First-principles data

r2SCAN gives hexagonal Al1 C2 W2 Zr1 (P6$_3$/mmc) (fixed ZrTa$_2$AlC$_2$ cell) (remark: doubtful) a resistivity from phonons at 300 K (in the basal plane) of 105.4 μΩ cm, a resistivity from phonons at 300 K (along c) of 189.9 μΩ cm, an electron-phonon coupling constant λ of 1.159 and an electrons' mean free path at 300 K of 1.371 nm.

r2SCAN gives trigonal Mo2 N1 (P-31m) (fixed Nb$_2$N cell) (remark: doubtful) a resistivity from phonons at 300 K (in the basal plane) of 82.17 μΩ cm, a resistivity from phonons at 300 K (along c) of 90.49 μΩ cm, an electron-phonon coupling constant λ of 1.288 and an electrons' mean free path at 300 K of 1.493 nm.

r2SCAN gives TiWGeSi3 (P4mm) a resistivity from phonons at 300 K (in the basal plane) of 15.47 μΩ cm, a resistivity from phonons at 300 K (along c) of 22.97 μΩ cm, an electron-phonon coupling constant λ of 0.349 and an electrons' mean free path at 300 K of 9.973 nm.

r2SCAN predicts that hexagonal Mg2 Sc1 Zn6 (P6/mmm) (fixed Mg$_2$TiZn$_6$ cell) has a resistivity from phonons at 300 K (in the basal plane) of 21.42 μΩ cm, a resistivity from phonons at 300 K (along c) of 18.16 μΩ cm, an electron-phonon coupling constant λ of 0.596 and an electrons' mean free path at 300 K of 5.742 nm.

r2SCAN predicts that hexagonal N1 Sc3 Zn1 (P6$_3$/m) (remark: doubtful) has a resistivity from phonons at 300 K (in the basal plane) of 71.62 μΩ cm, a resistivity from phonons at 300 K (along c) of 86.69 μΩ cm, an electron-phonon coupling constant λ of 0.160 and an electrons' mean free path at 300 K of 7.976 nm.

r2SCAN gives trigonal Cu1 Ga3 Sc2 (P3m1) (fixed Sc$_2$AuGa$_3$ cell) a resistivity from phonons at 300 K (in the basal plane) of 19.54 μΩ cm, a resistivity from phonons at 300 K (along c) of 60.75 μΩ cm, an electron-phonon coupling constant λ of 0.112 and an electrons' mean free path at 300 K of 18.25 nm.

PBEsol predicts that trigonal C1 N3 Ta3 V1 (P3m1) (fixed VW$_3$CN$_3$ cell) has a resistivity from phonons at 300 K (in the basal plane) of 15.95 μΩ cm, a resistivity from phonons at 300 K (along c) of 124.3 μΩ cm, an electron-phonon coupling constant λ of 0.249 and an electrons' mean free path at 300 K of 7.122 nm.

r2SCAN gives tetragonal Mo1 Ti1 Zn4 (P4/mmm) a resistivity from phonons at 300 K (in the basal plane) of 12.23 μΩ cm, a resistivity from phonons at 300 K (along c) of 36.15 μΩ cm, an electron-phonon coupling constant λ of 0.262 and an electrons' mean free path at 300 K of 11.03 nm.

r2SCAN predicts that rhombohedral Ca1 Lu1 Se2 (R-3m) has a resistivity from phonons at 300 K (in the basal plane) of 22.36 μΩ cm, a resistivity from phonons at 300 K (along c) of 30.85 μΩ cm, an electron-phonon coupling constant λ of 0.355 and an electrons' mean free path at 300 K of 7.378 nm.

r2SCAN gives trigonal Al2 C2 Ta1 Ti3 (P3m1) a resistivity from phonons at 300 K (in the basal plane) of 15.96 μΩ cm, a resistivity from phonons at 300 K (along c) of 46.42 μΩ cm, an electron-phonon coupling constant λ of 0.198 and an electrons' mean free path at 300 K of 11.30 nm.

r2SCAN gives hexagonal Mo1 N1 (P6$_3$/mmc) (at 6 GPa) a resistivity from phonons at 300 K (in the basal plane) of 12.14 μΩ cm, a resistivity from phonons at 300 K (along c) of 50.75 μΩ cm, an electron-phonon coupling constant λ of 0.687 and an electrons' mean free path at 300 K of 5.093 nm.

PBEsol gives trigonal B1 C2 Zr6 (P-31m) (fixed Zr$_6$C$_2$N cell) a resistivity from phonons at 300 K (in the basal plane) of 36.78 μΩ cm, a resistivity from phonons at 300 K (along c) of 58.67 μΩ cm, an electron-phonon coupling constant λ of 0.356 and an electrons' mean free path at 300 K of 3.861 nm.

PBEsol predicts that TaCu2 (I4/mmm) (remark: doubtful) has a resistivity from phonons at 300 K (in the basal plane) of 14.90 μΩ cm, an electron-phonon coupling constant λ of 0.809 and an electrons' mean free path at 300 K of 3.944 nm.

r2SCAN gives Al5Zn (P-6m2) a resistivity from phonons at 300 K (in the basal plane) of 4.680 μΩ cm, a resistivity from phonons at 300 K (along c) of 4.129 μΩ cm, an electron-phonon coupling constant λ of 0.463 and an electrons' mean free path at 300 K of 16.35 nm.

r2SCAN gives BaZn2Si (R-3m) (on the lattice of BaCu2Si) a resistivity from phonons at 300 K (in the basal plane) of 32.37 μΩ cm, a resistivity from phonons at 300 K (along c) of 42.79 μΩ cm, an electron-phonon coupling constant λ of 0.737 and an electrons' mean free path at 300 K of 4.158 nm.

PBEsol gives hexagonal Be2 Ru1 (P6$_3$/mmc) a resistivity from phonons at 300 K (in the basal plane) of 41.07 μΩ cm, a resistivity from phonons at 300 K (along c) of 36.15 μΩ cm, an electron-phonon coupling constant λ of 0.625 and an electrons' mean free path at 300 K of 2.986 nm.

r2SCAN predicts that hexagonal Cu1 Sn1 Zr1 (P6$_3$mc) has a resistivity from phonons at 300 K (in the basal plane) of 105.0 μΩ cm, a resistivity from phonons at 300 K (along c) of 21.94 μΩ cm, an electron-phonon coupling constant λ of 0.338 and an electrons' mean free path at 300 K of 6.089 nm.

r2SCAN predicts that hexagonal Ga3 Ge2 Ti3 Zn1 (P-62m) has a resistivity from phonons at 300 K (in the basal plane) of 69.86 μΩ cm, a resistivity from phonons at 300 K (along c) of 108.2 μΩ cm, an electron-phonon coupling constant λ of 0.376 and an electrons' mean free path at 300 K of 3.624 nm.

r2SCAN predicts that tetragonal Ag1 Ca2 Y1 (P4mm) (fixed Ca$_2$MgY cell) has a resistivity from phonons at 300 K (in the basal plane) of 49.78 μΩ cm, a resistivity from phonons at 300 K (along c) of 32.38 μΩ cm and an electrons' mean free path at 300 K of 5.219 nm.

PBEsol predicts that tetragonal Ru1 Ta2 (P4/mmm) has a resistivity from phonons at 300 K (in the basal plane) of 45.39 μΩ cm, a resistivity from phonons at 300 K (along c) of 79.22 μΩ cm, an electron-phonon coupling constant λ of 0.782 and an electrons' mean free path at 300 K of 3.084 nm.

r2SCAN gives tetragonal Mo1 Ta3 W2 (P4/mmm) a resistivity from phonons at 300 K (in the basal plane) of 6.562 μΩ cm, a resistivity from phonons at 300 K (along c) of 8.095 μΩ cm, an electron-phonon coupling constant λ of 0.424 and an electrons' mean free path at 300 K of 11.22 nm.

r2SCAN predicts that trigonal Ba1 La1 Sb2 Zn2 (P-3m1) has a resistivity from phonons at 300 K (in the basal plane) of 102.2 μΩ cm, a resistivity from phonons at 300 K (along c) of 100.3 μΩ cm, an electron-phonon coupling constant λ of 0.660 and an electrons' mean free path at 300 K of 2.672 nm.

PBEsol gives Pt5InSi (P4/mmm) a resistivity from phonons at 300 K (in the basal plane) of 16.14 μΩ cm, a resistivity from phonons at 300 K (along c) of 19.79 μΩ cm, an electron-phonon coupling constant λ of 0.298 and an electrons' mean free path at 300 K of 9.547 nm.

r2SCAN predicts that tetragonal Ca1 Ge1 Ta1 (P4/nmm) has a resistivity from phonons at 300 K (in the basal plane) of 28.96 μΩ cm, a resistivity from phonons at 300 K (along c) of 233.0 μΩ cm, an electron-phonon coupling constant λ of 0.415 and an electrons' mean free path at 300 K of 5.562 nm.